formula & symmetry & system & method & result & observed \\
\hline
AgScSe2 & I41/amd & -2% uniaxial strain along [110] & DFT (PBE) & lattice parameter a 5.453 Å; lattice parameter c 12.23 Å; mass per unit volume 5.681 g/cm³; mean nearest-neighbour distance 2.717 Å; shortest Sc nearest-neighbour distance 2.706 Å; first-shell Sc bond distance (max.) 2.749 Å & unstrained AgScSe2 (orthorhombic, AgErSe2 type, P212121): density 5.33 g/cm³ (X-ray density) \\
Mo2SSe2Te & P3m1 & ε_biax = +0.75% in the (0001) plane & PBE+D3(BJ) & lattice parameter a 3.323 Å; lattice parameter c 12.75 Å; mass per unit volume 6.939 g/cm³; mean nearest-neighbour distance 2.526 Å; shortest S nearest-neighbour distance 2.419 Å; first-shell S bond distance (max.) 2.419 Å & - \\